Calculated properties

[PBEsol on HSE06 geometries] monoclinic zirconium(IV) oxide, nitrogen–niobium defect pair (N_O–Nb_Zr), charge -1, spin 1/2, on the O site with 4 Zr at a mean 2.21 Å, about C1 symmetry, nucleus: Nb with 6 O at 2.03 to 2.28 Å and 1 N at 2.04 Å, part of the defect and with the most spin (remark: transition-metal guests' couplings missed their lab check; much of the isotropic part may be the PAW potential's error; the PAW potential put a test molecule's isotropic part far off; the orbital term is left out, and may be large): ⁹³Nb Fermi contact hyperfine coupling a_iso = -123 MHz